Simulation summary

LaZnSbO [No. 129] by r²SCAN+rVV10 => shear modulus 29 GPa, Young's modulus E 76 GPa
Th₆PtC₄ [No. 63] by HSE => theoretical band-gap energy 0.00 eV